Formula	Symmetry	System	Functional	Remark	Result
the reaction MoO(H2O)(NH2)* → MoO(NH2)* + H2O* on Mo/N-terminated β-Mo2N(001)	-	-	optB88-vdW//rev-vdW-DF2	this method puts whole depositions too far uphill	reaction energy with each species adsorbed separately -0.09 eV
porous OSG (SiCOH) with CH3/Si = 2/3 (Si27C18O45H54 cell)	-	one Kr atom, at one supercell's bottleneck, with a closest Kr–H contact of 2.92 Å and its centre 2.56 Å from the nearest atom of the empty host	rev-vdW-DF2 on r2SCAN+rVV10 geometries	not checked against measurements; the glass is a bond-switching model	percolation barrier for permeation through the glass, measured from the free gas -0.07 eV; overall diffusion barrier along the optimal minimum-energy path (MEP) through the glass, referenced to the lowest-energy site 0.17 eV
amorphous HfO2 with 6.7 OH per nm²	-	MoO2Cl2 adsorbed on a full inhibitor layer of acetylacetone (enol) (bound by Hacac + OH* → C5H7O2* + H2O; 3.3 per nm²), less one molecule per cell,, 1.19 nm² cell	r2SCAN+rVV10	one patch of a glass that a learned potential made	shortest Cl–Hf distance between the molecule and the surface (Cl in the molecule, Hf in the surface) 3.08 Å; shortest O–Hf distance between the molecule and the surface (O in the molecule, Hf in the surface) 2.44 Å; closest approach of the molecule's Mo to any inhibitor O atom 2.06 Å; precursor Mo height above the top non-hydrogen atom of the undisturbed layer -2.4 Å; net Bader charge of the adsorbed molecule -0.22 e
gaseous SnF4(SMe2)	-	name: (dimethyl sulfide)tetrafluorotin	ωB97M-V//ωB97X-D3(BJ)	-	Sn 5s component of the MO hosting the attached electron after geometry relaxation of the anion 41 %; F 2p component of the MO hosting the attached electron after geometry relaxation of the anion 26 %; Sn 5p component of the MO hosting the attached electron after geometry relaxation of the anion 16 %; S 3p component of the MO hosting the attached electron after geometry relaxation of the anion 8 %; weight of the relaxed anion's excess-electron orbital outside the span of the occupied free-atom shells 4 %; r_rms of the extra electron's orbital in the relaxed anion 2.0 Å
antipolar Pbca ZrO2 co-doped with 3.12% Ga and 3.12% Sc on the cation sublattice and charge-compensated by 1.56% vacancies on the O sublattice	-	no applied stress, one SQS realization with cell contents Zr30GaScO63	r2SCAN+rVV10	not checked against measurements	energy above the polar orthorhombic phase (Pca2_1) -7.4 meV per formula unit
reaction of adsorbed NH with adsorbed O to form adsorbed OH and adsorbed N on ruthenium (10-15)	-	-	optB88-vdW//rev-vdW-DF2	not checked against measurements	reaction energy with each species adsorbed separately 0.11 eV
reaction Sc(MeCp)3(g) + 3 [Al(CH3)2Cl]2(g) → Al3Sc(s) + 3 Al(CH3)Cl2(g) + 9/2 cyclo[C(CH2)CHCHCHCH](g) + 21/2 H2(g)	-	-	rev-vdW-DF2	this method missed its lab check, putting depositions too far uphill	E_elec(products) − E_elec(reactants) 15.55 eV; free energy change of the reaction at 200 °C, 1 bar of each gas 5.23 eV; free energy change of the reaction at 300 °C, 1 bar of each gas 3.52 eV; free energy change of the reaction at 400 °C, 1 bar of each gas 1.80 eV
low-density a-InGaZnO4 model with ρ = 4.75 g·cm⁻³	-	Zn atom (bonded to 4 O; 3.02 Å from the defect) at an O vacancy holding two H (charge 0; as two H on metals; the missing O was bonded to 2 In and 1 Ga; nearest metals Ga at 1.7 Å, In at 2.0 Å, In at 2.4 Å, Ga at 3.3 Å and Zn at 3.8 Å)	HSE06 on r2SCAN geometries	such values missed their lab check; a learned potential made the glass	⁶⁷Zn quadrupolar coupling constant C_Q 31.6 MHz
organosilicate glass (SiCOH) with one methyl group to each Si (modelled as Si22C22O33H66)	-	reaction Si-O + HCl → Si-Cl + H-O of one molecule with one Si-O bond, at one 1.64 Å bond picked for a low transition state, with the attacked Si bonded to O at 1.61, O at 1.64, O at 1.64 and C at 1.84 Å, and the leaving O to 2 Si at an angle of 127° to the bond	transition-state theory on r2SCAN+rVV10	not checked against measurements; the glass is a bond-switching model; rough, as the saddle's unstable mode wasn't resolved; no tunnelling or back reaction	log10 prefactor (s⁻¹, incl. ZPE term, 25 °C) 10.6; log₁₀ k (k in s⁻¹, from the reactant complex, 400 °C) 0.7; log10 of the rate in s⁻¹, normalized per bond, at the equilibrium gas loading for 1 bar and 400 °C -2.6; log10 prefactor (s⁻¹, incl. ZPE term, 400 °C) 11.2; log₁₀ k (k in s⁻¹, from the reactant complex, 900 °C) 5.4; log10 of the rate in s⁻¹, normalized per bond, at the equilibrium gas loading for 1 bar and 900 °C 0.8
La_Zn at the 180° domain wall parallel to (21-30) in hexagonal wurtzite ZnO	-	IDB* wall with one kink per 2.5 unit cells, moving by kink propagation, q = +1, wall area per defect 89 Å²	r2SCAN on r2SCAN+rVV10 geometries	not checked against measurements; uncorrected for its images' field, which can attract the wall	barrier to the wall stepping through the defect in the more favourable direction 0.230 eV; domain-wall step barrier through the defect, harder direction 0.241 eV; overall activation energy for the domain wall to cross the defect, easier direction 0.580 eV; overall activation energy for the domain wall to cross the defect, harder direction 0.612 eV
neutral Sr atom interacting with a neutral La atom in vacuum	-	energy: CM frame, scattering: classical, potential: repulsive part, state: lowest found	scalar-relativistic ωB97M-V	not checked against measurements	transport cross section at 100 eV 5.88 Å²; transport cross section at 300 eV 3.58 Å²; transport cross section at 1000 eV 1.90 Å²; transport cross section at 3000 eV 1.01 Å²
an O vacancy near the interface of orthorhombic Hf0.5Zr0.5O2(100) on amorphous SiO2	-	5.7 Å into the orthorhombic Hf0.5Zr0.5O2 from interface 2, at a site bonded to 2 Hf + 1 Zr	HISS	one site in one model; a metastable level in HSE06; the same calculation in HSE06 missed its lab check	thermodynamic transition level (0/-1) with respect to the valence band maximum of orthorhombic Hf0.5Zr0.5O2 5.82 eV; thermodynamic transition level (-1/-2) with respect to the valence band maximum of orthorhombic Hf0.5Zr0.5O2 5.73 eV
(110) face of molybdenum with one silicon atom incorporated substitutionally in its first atomic layer	-	-	BEEF-vdW on rescaled rev-vdW-DF2 geometries	the same calculation in rev-vdW-DF2 missed its lab check on pure metals	substitution energy of Si for Mo relative to bulk Si and bulk Mo -1.51 eV; segregation energy E_seg with respect to the same type of site at a depth of 4.4 Å (negative if this site is favoured) -1.05 eV
4H-carborundum	P63mc	interstitial W (W_i), spin-polarized, total moment 1 μB at charge state +3 and 0 μB at charge state +2	DD-r2SCAN + one-dimensional multiphonon theory with HSE06 coupling	the repulsion is overstated; depends on where the coupling is taken; such values missed their lab check badly, and real capture can be far faster	direct nonradiative multiphonon hole capture cross section at T = 300 K, initial charge state +2 8e-21 cm²
perovskite-type SrTiO3 in which zinc replaces 1 of the titanium atoms and lanthanum replaces 2 of the strontium atoms in 8 formula units	-	lowest-energy configuration found, zero stress, space group P1, pseudocubic axes a ≤ b ≤ c, single-domain response at 0 K and constant strain	GGA-PBEsol	the same calculation in r2SCAN+rVV10 missed its lab check; seems to include a switch that may be irreversible; the cell is polar, so this may be a frozen ferroelectric's response; omits the quantum motion that keeps real SrTiO3 non-polar	secant permittivity along b between ±1 MV/cm 182; ΔPb at 1 MV/cm (stiffer polarity) 8.36 μC cm⁻²; b-axis energy storage density (ESD) at 1 MV/cm in the stiffer sense 3.69 J/cm³; field-induced polarization at 1 MV/cm along b in the softer sense 23.71 μC cm⁻²; energy storage density at 1 MV/cm along b, in the softer direction 9.77 J/cm³
NH3-promoted aqueous-phase hydrolysis of the Si-Ge linkage in the SiH2(GeH3)-GeH3 cluster representing SiGe	-	1 M etchant, +3 explicit H2O, direct reaction, no adduct formed	ωB97M-V/SMD//B3LYP-D4	this method missed its lab check; ωB97M-V's barriers for Ge and SiGe are far above those from measured etch rates	ΔG‡ at 25 °C (maximum rise in G from the reactants or any prior minimum) 78.0 kJ mol⁻¹; log10 of the Eyring rate constant per bond (s⁻¹) at 25 °C and 1 M etchant -0.9; log_10 of the per-bond second-order Eyring rate constant (M⁻¹ s⁻¹) at 25 °C in the dilute limit -0.9